First-principles data

formula & system & functional & remark & increase in Gibbs energy at 25 °C across the pair of points setting the barrier in ωB97M-V [kJ mol⁻¹] \\
\hline
cleavage of the Si–O bond by aqueous OH⁻ in the Si(OH)F$_{2}$-OSiH$_{3}$ cluster model of SiO$_{2}$ & 3 further explicit waters, etchant at 1 mol/L, associative path & B3LYP-D4/C-PCM & this method missed its lab check & 52.4 \\
aqueous cleavage of the Si-Si bond of SiH2(OH)-SiH2PH2 (a cluster model of phosphorus-doped silicon) by water & 3 further explicit waters, in pure water, direct path with no adduct & B3LYP-D4/C-PCM & this method missed its lab check & 114.9 \\